{"formula": "Y-doped InGaZnO4 (R3m, 11.1% of Zn sites substituted, 1.4×10²¹ cm⁻³)", "case": "crystal with Ga and Zn in separate layers, periodic array of neutral dopants, at the undoped r2SCAN lattice, no spin-orbit coupling", "xc": "r2SCAN meta-GGA", "remark": "the same calculation in HSE06 missed its lab check", "calculated change in the band gap on doping (between the host-like band edges) [eV]": 0.185}
{"formula": "Sc-doped InGaZnO4 (R3m, 11.1% of Zn sites substituted, 1.4×10²¹ cm⁻³)", "case": "crystal with Ga and Zn in separate layers, periodic array of neutral dopants, at the undoped r2SCAN lattice, no spin-orbit coupling", "xc": "TASK on r2SCAN geometries", "remark": "the same calculation in HSE06 missed its lab check", "calculated change in the band gap on doping (between the host-like band edges) [eV]": 0.154}
{"formula": "2H-WSe2 (P63/mmc) with Te on 1% of the Se sites (3.2×10²⁰ cm⁻³)", "case": "bulk layered crystal, periodic array of neutral dopants, at the undoped r2SCAN+rVV10 lattice, no spin-orbit coupling", "xc": "TASK on r2SCAN+rVV10 geometries", "remark": "the same calculation in HSE06 missed its lab check", "calculated change in the band gap on doping (between the host-like band edges) [eV]": -0.009}
{"formula": "In-site-doped InAs (F-43m) with 2.8×10²⁰ Tl atoms per cm³ (1.56% of that sublattice)", "case": "periodic array of neutral dopants, at the undoped r2SCAN+rVV10 lattice, no spin-orbit coupling", "xc": "LAK on r2SCAN geometries", "remark": "the same calculation in HSE06 missed its lab check", "calculated change in the band gap on doping (between the host-like band edges) [eV]": -0.034}
{"formula": "crystalline silicon (Fd-3m) with 7.7×10²⁰ cm⁻³ of oxygen impurities occupying 1.56% of the lattice sites", "case": "periodic array of neutral dopants, at the undoped r2SCAN lattice, site symmetry mm2, no spin-orbit coupling", "xc": "LAK on r2SCAN geometries", "remark": "not checked against measurements; other states lie between the host-like edges", "calculated change in the band gap on doping (between the host-like band edges) [eV]": 0.082}
{"formula": "2H-phase MoSe2 (P63/mmc) with 4.17% W-for-Mo substitution (dopant concentration 6.7×10²⁰ cm⁻³)", "case": "bulk layered crystal, periodic array of neutral dopants, at the undoped r2SCAN+rVV10 lattice, no spin-orbit coupling", "xc": "LAK on r2SCAN+rVV10 geometries", "remark": "the same calculation in HSE06 missed its lab check", "calculated change in the band gap on doping (between the host-like band edges) [eV]": 0.004}
{"formula": "Zn2SnO4 (P4122) with 12.5% of the Sn sites occupied by Sb (1.5×10²¹ cm⁻³)", "case": "periodic array of neutral dopants, at the undoped r2SCAN lattice, no spin-orbit coupling", "xc": "LAK on r2SCAN geometries", "remark": "the same calculation in HSE06 missed its lab check", "calculated change in the band gap on doping (between the host-like band edges) [eV]": -0.097}
{"formula": "In-site-doped InP (F-43m) with 6.1×10²⁰ Sc atoms per cm³ (3.12% of that sublattice)", "case": "periodic array of neutral dopants, at the undoped r2SCAN+rVV10 lattice, no spin-orbit coupling", "xc": "r2SCAN meta-GGA", "remark": "the same calculation in HSE06 missed its lab check", "calculated change in the band gap on doping (between the host-like band edges) [eV]": 0.133}
{"formula": "In2O3:Cl (Ia-3, [Cl] = 4.8×10²⁰ cm⁻³, 1.04% of O sites)", "case": "periodic array of neutral dopants, at the undoped r2SCAN lattice, no spin-orbit coupling", "xc": "LAK on r2SCAN geometries", "remark": "the same calculation in HSE06 missed its lab check", "calculated change in the band gap on doping (between the host-like band edges) [eV]": 0.013}
{"formula": "InP (F-43m) with a substitutional aluminum concentration of 1.2×10²¹ cm⁻³ (6.25% of the indium sublattice)", "case": "periodic array of neutral dopants, at the undoped r2SCAN+rVV10 lattice, no spin-orbit coupling", "xc": "HSE06 on r2SCAN geometries", "remark": "this method missed its lab check", "calculated change in the band gap on doping (between the host-like band edges) [eV]": 0.059}
{"formula": "AlAs (F-43m) with Be on 3.12% of the Al sites (6.8×10²⁰ cm⁻³)", "case": "periodic array of neutral dopants, at the undoped r2SCAN lattice, no spin-orbit coupling", "xc": "HSE06 on r2SCAN geometries", "remark": "this method missed its lab check", "calculated change in the band gap on doping (between the host-like band edges) [eV]": -0.038}
{"formula": "α-Ga2O3 (R-3c) with In on 3.12% of the Ga sites (1.3×10²¹ cm⁻³)", "case": "periodic array of neutral dopants, at the undoped r2SCAN lattice, no spin-orbit coupling", "xc": "LAK on r2SCAN geometries", "remark": "the same calculation in HSE06 missed its lab check", "calculated change in the band gap on doping (between the host-like band edges) [eV]": 0.012}
{"formula": "Ga-site-doped GaAs (F-43m) with 6.9×10²⁰ Al atoms per cm³ (3.12% of that sublattice)", "case": "periodic array of neutral dopants, at the undoped r2SCAN lattice, no spin-orbit coupling", "xc": "LAK on r2SCAN geometries", "remark": "the same calculation in HSE06 missed its lab check", "calculated change in the band gap on doping (between the host-like band edges) [eV]": 0.041}
{"formula": "4H-SiC (P63mc) with Tl on 1.56% of the C sites (7.6×10²⁰ cm⁻³)", "case": "periodic array of neutral dopants, site beside 4 Si (hexagonal), at the undoped r2SCAN lattice, site symmetry 3m, no spin-orbit coupling", "xc": "HSE06 on r2SCAN geometries", "remark": "not checked against measurements; another form is close in energy, and other methods may prefer it", "calculated change in the band gap on doping (between the host-like band edges) [eV]": 0.130}
{"formula": "As-site-doped InAs (F-43m) with 5.6×10²⁰ Sb atoms per cm³ (3.12% of that sublattice)", "case": "periodic array of neutral dopants, at the undoped r2SCAN+rVV10 lattice, no spin-orbit coupling", "xc": "r2SCAN meta-GGA", "remark": "the same calculation in HSE06 missed its lab check", "calculated change in the band gap on doping (between the host-like band edges) [eV]": 0.010}
{"formula": "InSb (F-43m) with S on 6.25% of the Sb sites (9.0×10²⁰ cm⁻³)", "case": "periodic array of neutral dopants, at the undoped r2SCAN+rVV10 lattice, no spin-orbit coupling", "xc": "r2SCAN meta-GGA", "remark": "the same calculation in HSE06 missed its lab check; the doped cell's gap is inverted", "calculated change in the band gap on doping (between the host-like band edges) [eV]": -0.217}
{"formula": "Si3Ge (P-4m2) with As on 0.521% of the Si sites (1.9×10²⁰ cm⁻³)", "case": "ordered alloy, periodic array of neutral dopants, site beside 2 Si and 2 Ge, at the undoped r2SCAN lattice, site symmetry mm2, no spin-orbit coupling", "xc": "r2SCAN meta-GGA", "remark": "the same calculation in HSE06 missed its lab check; another form is close in energy, and other methods may prefer it", "calculated change in the band gap on doping (between the host-like band edges) [eV]": -0.008}
{"formula": "V-substituted Ge (Fd-3m, dopant site fraction 3.12%, dopant density 1.4×10²¹ cm⁻³)", "case": "periodic array of neutral dopants, at the undoped r2SCAN lattice, no spin-orbit coupling, conduction band edge taken at L", "xc": "r2SCAN meta-GGA", "remark": "the same calculation in HSE06 missed its lab check; the band edge that is followed isn't the host's outermost in this method", "calculated change in the band gap on doping (between the host-like band edges) [eV]": 0.363}
{"formula": "ZnSe (F-43m) with a substitutional phosphorus concentration of 1.4×10²¹ cm⁻³ (6.25% of the selenium sublattice)", "case": "periodic array of neutral dopants, at the undoped r2SCAN lattice, no spin-orbit coupling", "xc": "HSE06 on r2SCAN geometries", "remark": "this method missed its lab check", "calculated change in the band gap on doping (between the host-like band edges) [eV]": -0.078}
{"formula": "α-Ga2O3 (R-3c) doped with Si on 3.12% of the Ga sites (1.3×10²¹ cm⁻³)", "case": "periodic array of neutral dopants, at the undoped r2SCAN lattice, no spin-orbit coupling", "xc": "TASK on r2SCAN geometries", "remark": "the same calculation in HSE06 missed its lab check", "calculated change in the band gap on doping (between the host-like band edges) [eV]": -0.078}
{"formula": "Ga-site-doped InGaZnO4 (R3m, La/(La + Ga) = 6.25 at.%, N_La = 7.7×10²⁰ cm⁻³)", "case": "crystal with Ga and Zn in separate layers, periodic array of neutral dopants, at the undoped r2SCAN lattice, no spin-orbit coupling", "xc": "r2SCAN meta-GGA", "remark": "the same calculation in HSE06 missed its lab check", "calculated change in the band gap on doping (between the host-like band edges) [eV]": 0.081}
{"formula": "P3̅m1 HfS2 with Br at 1.7×10²¹ cm⁻³ on 5.56% of S sites", "case": "bulk layered crystal, periodic array of neutral dopants, at the undoped r2SCAN+rVV10 lattice, no spin-orbit coupling", "xc": "HSE06 on r2SCAN+rVV10 geometries", "remark": "this method missed its lab check", "calculated change in the band gap on doping (between the host-like band edges) [eV]": 0.067}
{"formula": "Te-site-doped CdTe (F-43m) with 4.5×10²⁰ N atoms per cm³ (3.12% of that sublattice)", "case": "periodic array of neutral dopants, at the undoped r2SCAN+rVV10 lattice, no spin-orbit coupling", "xc": "TASK on r2SCAN geometries", "remark": "the same calculation in HSE06 missed its lab check", "calculated change in the band gap on doping (between the host-like band edges) [eV]": -0.260}
{"formula": "CdTe (F-43m) with I on 6.25% of the Te sites (9.0×10²⁰ cm⁻³)", "case": "periodic array of neutral dopants, at the undoped r2SCAN+rVV10 lattice, no spin-orbit coupling", "xc": "LAK on r2SCAN geometries", "remark": "the same calculation in HSE06 missed its lab check", "calculated change in the band gap on doping (between the host-like band edges) [eV]": 0.006}
{"formula": "hexagonal ZnO (P63mc) in which Bi substitutes for 1.39% of the Zn (dopant concentration 5.9×10²⁰ cm⁻³)", "case": "periodic array of neutral dopants, at the undoped r2SCAN lattice, no spin-orbit coupling", "xc": "r2SCAN meta-GGA", "remark": "the same calculation in HSE06 missed its lab check", "calculated change in the band gap on doping (between the host-like band edges) [eV]": 0.191}
{"formula": "Sn-doped InN (P63mc, 6.25% of In sites substituted, 2.0×10²¹ cm⁻³)", "case": "periodic array of neutral dopants, at the undoped r2SCAN lattice, no spin-orbit coupling", "xc": "TASK on r2SCAN geometries", "remark": "the same calculation in HSE06 missed its lab check", "calculated change in the band gap on doping (between the host-like band edges) [eV]": -0.189}
{"formula": "Ga-site-doped GaP (F-43m) with 3.9×10²⁰ Be atoms per cm³ (1.56% of that sublattice)", "case": "periodic array of neutral dopants, at the undoped r2SCAN lattice, no spin-orbit coupling", "xc": "LAK on r2SCAN geometries", "remark": "the same calculation in HSE06 missed its lab check", "calculated change in the band gap on doping (between the host-like band edges) [eV]": -0.007}
{"formula": "InAs (F-43m) with Ca on 3.12% of the In sites (5.6×10²⁰ cm⁻³)", "case": "periodic array of neutral dopants, at the undoped r2SCAN+rVV10 lattice, no spin-orbit coupling", "xc": "LAK on r2SCAN geometries", "remark": "the same calculation in HSE06 missed its lab check", "calculated change in the band gap on doping (between the host-like band edges) [eV]": 0.086}
{"formula": "As-site-doped BAs (F-43m) with 5.7×10²⁰ Se atoms per cm³ (1.56% of that sublattice)", "case": "periodic array of neutral dopants, at the undoped r2SCAN lattice, no spin-orbit coupling", "xc": "r2SCAN meta-GGA", "remark": "the same calculation in HSE06 missed its lab check", "calculated change in the band gap on doping (between the host-like band edges) [eV]": -0.026}
{"formula": "SnO2 (P42/mnm) with I on 2.08% of the O sites (1.1×10²¹ cm⁻³)", "case": "periodic array of neutral dopants, at the undoped r2SCAN lattice, site symmetry m, no spin-orbit coupling", "xc": "r2SCAN meta-GGA", "remark": "the same calculation in HSE06 missed its lab check; another form is close in energy, and other methods may prefer it", "calculated change in the band gap on doping (between the host-like band edges) [eV]": 0.176}
{"formula": "Si3Ge (P-4m2) doped with boron to 3.8×10²⁰ cm⁻³ (1.04% of the silicon sites)", "case": "ordered alloy, periodic array of neutral dopants, site beside 4 Si, at the undoped r2SCAN lattice, site symmetry -42m, no spin-orbit coupling", "xc": "TASK on r2SCAN geometries", "remark": "the same calculation in HSE06 missed its lab check; another form is close in energy, and other methods may prefer it", "calculated change in the band gap on doping (between the host-like band edges) [eV]": -0.032}
{"formula": "B-doped AlN (P63mc, 2.78% of Al sites substituted, 1.3×10²¹ cm⁻³)", "case": "periodic array of neutral dopants, at the undoped r2SCAN lattice, no spin-orbit coupling", "xc": "HSE06 on r2SCAN geometries", "remark": "this method missed its lab check", "calculated change in the band gap on doping (between the host-like band edges) [eV]": -0.125}